According to HSE06 hybrid DFT, neutral N in an interstitial position in ZrIrPt2 intermetallic in No. 123 (32-atom cell, from the pure elements) (remark: doubtful: it includes the strain energy of another functional's geometry) has an E_f of 2.10 eV.

At the HSE06 hybrid DFT level, Zr on the Ti site (14-fold site) in titanium gallium carbide Ti6Ga2C in No. 189 (1 in 18) shows a near-Fermi-level density of states (DOS, window half-width ≈ 0.4 eV) of 0.467 states/eV per atom.